Simulation summary

compound; system; theory; remark; log10 of the reactive uptake coefficient at 300 °C, excluding site blocking by the layer
elementary step CH3CH(CH3)OH* → CH3CH(CH3)O* + H* on Cl-covered Ru(0001) with 5.9 preadsorbed Cl atoms per nm²; surface cell area 1.02 nm²; harmonic transition-state theory on optB88-vdW//rev-vdW-DF2; "the same calculation in rev-vdW-DF2 missed its lab check on clean surfaces' barriers; any barrier to entering the layer is left out; may be too fast, as any rise to the separated fragments isn't counted"; -2.2
the reaction Rh(C2H4)2(acac)* → Rh(C2H4)2* + acac* on Rh(211) precovered with 1.7 acac per nm²; 1.78 nm² cell, acac: acetylacetonate; harmonic transition-state theory on rev-vdW-DF2; "this method missed its lab check on clean surfaces' barriers; a lower path may have been missed; any barrier to entering the layer is left out; DFT didn't follow the whole path; may be too fast, as any rise to the separated fragments isn't counted"; 0.0
*CH3OH → *CH3O + *H on C6H6*-precovered Mo(110), 1.7 C6H6* nm⁻²; surface cell area 1.75 nm²; harmonic transition-state theory on r²SCAN+rVV10//rev-vdW-DF2; "the same calculation in rev-vdW-DF2 missed its lab check on clean surfaces' barriers; any barrier to entering the layer is left out"; 0.0